Simulation summary

Task: estimate the ωB97M-V//ωB97X-D3(BJ) result for the gas-phase dissociative ionization e⁻ + Nb(NtBu)(OH)2 → Nb(OH)2⁺ + NtBu + 2 e⁻ (remark: not checked against measurements).
Answer: thermochemical reaction threshold ΔE(0 K) 11.99 eV

Task: estimate the LAK on r²SCAN geometries result for an In atom (bonded to 6 O; 3.54 Å from the defect) at interstitial H (charge -1; as a hydroxyl; nearest metals In at 2.6 Å, In at 2.6 Å, In at 2.6 Å, In at 2.8 Å and In at 3.1 Å) in amorphous In-Ga oxide (In:Ga = 3:1) (remark: such values missed their lab check, which had only other elements; a learned potential made the glass; it may ionize in a larger cell; metals trap two of the electrons, and in HSE06 such forms are almost never as stable as charge +1; includes a lasting rearrangement of the glass; the sign means little, as η is near 1).
Answer: ¹¹⁵In quadrupolar coupling constant C_Q -200 MHz

Task: estimate the r²SCAN+rVV10 result for a freestanding Hf0.5Zr0.5O2 membrane with (101) faces and 8 cation layers, derived from the polar oIII polymorph (Pca2_1) (polar axis: c, cation order: alternating Hf/Zr planes, in-plane lattice: relaxed, areas: as cut, adsorbates: none, face labels: by as-cut polarization) (remark: not checked against measurements; the film left that phase as it relaxed, and what it became depends on the search).
Answer: ECoN in cation layer 7 (numbered from the positive face of the polarization) 6.9 and ECoN in cation layer 8 (numbered from the positive face of the polarization) 5.1

Q: What does LAK on r²SCAN geometries give for a Ga atom (bonded to 5 O at 1.89 to 2.14 Å) in amorphous phase of In-Ga-Zn-O with 4:2:3 cation stoichiometry (defect-free quenched configuration #1) (remark: such values missed their lab check; a learned potential made the glass)?
A: The ⁷¹Ga quadrupolar coupling constant C_Q is 4.6 MHz.

Q: What does r2SCAN give for an extra Ir atom in amorphous WN (relaxed from the largest voids, mean over sites) (remark: not checked against measurements; a learned potential made the glass; the glass settled further at some sites)?
A: The E_sol (ref. bulk Ir) is 0.92 eV.

Q: What does r2SCAN give for a Ga atom (bonded to 5 O; 3.69 Å from the defect) at an O vacancy holding one H (charge +1; as H on metal; the missing O was bonded to 1 In, 1 Ga and 1 Zn; nearest metals Zn at 1.7 Å, Ga at 2.0 Å, In at 2.6 Å, Ga at 3.1 Å and Ga at 3.2 Å) in amorphous phase of In-Ga-Zn-O with 1:3:2 cation stoichiometry (remark: such values missed their lab check; a learned potential made the glass)?
A: The ⁷¹Ga quadrupolar coupling constant C_Q is -28.6 MHz and the asymmetry parameter of the nuclear quadrupole interaction is 0.08.

Q: What does r²SCAN+rVV10 on rescaled r²SCAN geometries give for O bound to the C vacancy in tungsten carbide in P-6m2 (O adjacent to 6 W and 8 C, including the cost of creating the vacancy, H2O as O source with H2 as by-product, elemental reservoir for the removed C) (remark: not checked against measurements)?
A: The solution energy E_sol excluding zero-point energy is 0.26 eV and the zero-point-corrected dissolution energy (zero-point term from r²SCAN) is 0.04 eV.

Q: What does DLPNO-CCSD(T)/CBS//B3LYP-D4 plus ωB97M-V/SMD solvation give for the oxidative attack of H2O2 on the Si–Sn bond of the SiH3–SnH3 cluster model of SiGeSn in water (explicit solvation by 3 extra waters, 1 molar etchant, oxidation in more than one elementary step) (remark: this method missed its lab check)?
A: The maximum Gibbs energy rise from the reactants or any minimum to a later transition state at 25 °C is 121.4 kJ/mol and the decadic logarithm of the Eyring–Polanyi rate per bond in s⁻¹ at 25 °C with etchant at 1 mol dm⁻³ is -8.5.

Task: estimate the rev-vdW-DF2 result for CH2CC adsorbed on Ir(211) (remark: this method missed its lab check).
Answer: formation energy (reference species: CH4(g), H2(g)) 2.34 eV

Task: estimate the r²SCAN ΔSCF on r²SCAN+rVV10 geometries result for a surface Ga atom (bonded to 3 N, and to O of the adsorbate; level with the adsorbate-free surface's top heavy atom; Ga-N 1.90 to 1.93 Å, Ga-adsorbate O 1.87 Å) beside reacted acetylacetone (enol) (split into C5H7O2 (on Ga) and H (on N)) on pristine GaN(10-10) (adsorbed at an areal density of 1.01/nm²) (remark: its lab check passed, but had no case like this; other products may be lower).
Answer: Ga 2p3/2 CLS relative to the substrate component 0.69 eV, Ga 2p3/2 BE shift from the substrate line (initial-state part only) 0.36 eV and Ga 2p3/2 final-state shift vs. the substrate line 0.33 eV

Task: estimate the PBEsol on rescaled r²SCAN geometries result for a free-standing 0.44 nm diameter [110] nanowire of Rh in Fm-3m (3 atoms per repeat) (remark: the relaxation wasn't fully converged).
Answer: density of states at the Fermi level 2.67 states/(eV atom)

Q: What does r2SCAN give for CoPPd in P4/nmm (structure optimized with r2SCAN)?
A: The a-axis ρ₀λ figure of merit in the constant-mean-free-path approximation is 32.5 ×10⁻¹⁶ Ω m², the resistivity–mean free path product for transport along c, constant-λ approximation is 32.8 ×10⁻¹⁶ Ω m² and the constant-mean-free-path ρλ (harmonic mean over the three principal axes) is 32.6 ×10⁻¹⁶ Ω m².

Q: What does scalar-relativistic CCSD(T) give for an isolated pair of neutral P and V atoms (lowest electronic state found, relative to the separate atoms) (remark: not checked against measurements)?
A: The energy relative to the separated atoms at R = 0.15 Å is 11776.8 eV, the energy relative to the separated atoms at R = 0.2 Å is 6745.2 eV, the energy relative to the separated atoms at R = 0.25 Å is 4307.3 eV, the energy relative to the separated atoms at R = 0.3 Å is 2895.7 eV, the energy relative to the separated atoms at R = 0.35 Å is 1967.2 eV and the energy relative to the separated atoms at R = 0.4 Å is 1380.3 eV.

Task: estimate the B3LYP-D4/C-PCM with no outer waters result for the aqueous [Co(C5H8NO2)(H2O)4]⁺ ion (octahedral, quartet, ligand bound by 1 amine N and 1 carboxyl O; ligand, in any protonation state: L-prolinate).
Answer: highest normal-mode frequency (harmonic) 3831 1/cm

Q: What does RPBE give for tantalum nitride in P-6m2 (WC-type phase, under pure shear stress on (10-11) along [-12-10])?
A: The shear stress (true) at 1.4% applied shear strain is 2.98 GPa, the shear stress (true) at 3.5% applied shear strain is 7.49 GPa, the shear stress (true) at 7% applied shear strain is 14.9 GPa, the shear stress (true) at 10.5% applied shear strain is 21.1 GPa, the shear stress (true) at 14% applied shear strain is 25.6 GPa and the shear stress (true) at 17.5% applied shear strain is 27.1 GPa.

Task: estimate the transition-state theory on r²SCAN+rVV10 result for the reaction Si-CH3 + NH3 → Si-NH2 + CH4 of one molecule with one Si-CH3 bond in hydrogenated amorphous SiCN with 39 atomic percent hydrogen (simulated as Si36N22C28H54) (one bond chosen for product stability, 1.85 Å long, coordination 2 N + 2 C at the attacked Si and 3 H + 1 Si at the leaving C, angles to the bond at that C 108°, 110°, 114°) (remark: not checked against measurements; the glass is a bond-switching model; no tunnelling or back reaction).
Answer: log10 of the frequency factor in s⁻¹ at 900 °C, zero-point term included 12.1